r2SCAN + SOC gives electrons in the conduction band of ZnI2O6 [P21, monoclinic] a highest power factor over relaxation time (300 K) of 16 ×10¹⁰ W/(m K² s), a highest power factor over relaxation time (600 K) of 26 ×10¹⁰ W/(m K² s) and a highest power factor over relaxation time (900 K) of 32 ×10¹⁰ W/(m K² s).
r2SCAN + SOC predicts that hole-type charge carriers in Cs2GeSe4 [C2/m, monoclinic] has a highest power factor over relaxation time (300 K) of 8.9 ×10¹⁰ W/(m K² s), a highest power factor over relaxation time (600 K) of 16 ×10¹⁰ W/(m K² s) and a highest power factor over relaxation time (900 K) of 18 ×10¹⁰ W/(m K² s).
r2SCAN + SOC predicts that electrons in the conduction band of rhombohedral CeBaO3 [R-3c, rhombohedral] (remark: The electrons are so heavy that they may hop rather than move in bands, which the calculation assumes) has a highest power factor over relaxation time (300 K) of 1.4 ×10¹⁰ W/(m K² s), a highest power factor over relaxation time (600 K) of 2.4 ×10¹⁰ W/(m K² s) and a highest power factor over relaxation time (900 K) of 3.7 ×10¹⁰ W/(m K² s).
r2SCAN + SOC predicts that hole-type charge carriers in Bi2O2Se [I4/mmm, tetragonal] (remark: The undoped crystal's own electrons and holes change the coefficient by 10 μV/K or more up to 10¹⁸ per cm³ at 600 K and up to 10¹⁹ at 900 K, and the second set's often at heavier doping and lower temperature too. Those values, of which some even have their sign reversed, hang on the gap, and on giving electrons and holes the same relaxation time. r2SCAN usually makes a gap too narrow. HSE06 gives these bands a gap of 0.82 eV) has a highest power factor over relaxation time (300 K) of 25 ×10¹⁰ W/(m K² s), a highest power factor over relaxation time (600 K) of 79 ×10¹⁰ W/(m K² s) and a highest power factor over relaxation time (900 K) of 120 ×10¹⁰ W/(m K² s).
HSE06 + SOC gives hole-type charge carriers in pyrite-type MgTe2 [Pa-3, cubic] a highest power factor over relaxation time (300 K) of 21 ×10¹⁰ W/(m K² s), a highest power factor over relaxation time (600 K) of 43 ×10¹⁰ W/(m K² s) and a highest power factor over relaxation time (900 K) of 58 ×10¹⁰ W/(m K² s).
HSE06 gives holes in Sm4N2S3 [C2/m] a highest power factor over relaxation time (300 K) of 6.6 ×10¹⁰ W/(m K² s), a highest power factor over relaxation time (600 K) of 17 ×10¹⁰ W/(m K² s) and a highest power factor over relaxation time (900 K) of 27 ×10¹⁰ W/(m K² s).
HSE06 + SOC predicts that electrons in the conduction band of TaLaBa2O6 [C2/m, monoclinic] has a highest power factor over relaxation time (with a coefficient of at least 100 microvolt per K, 300 K) of 13 ×10¹⁰ W/(m K² s).
HSE06 + SOC gives holes in BeSnN2 [Pna21] a highest power factor over relaxation time (300 K) of 10 ×10¹⁰ W/(m K² s), a highest power factor over relaxation time (600 K) of 32 ×10¹⁰ W/(m K² s) and a highest power factor over relaxation time (900 K) of 57 ×10¹⁰ W/(m K² s).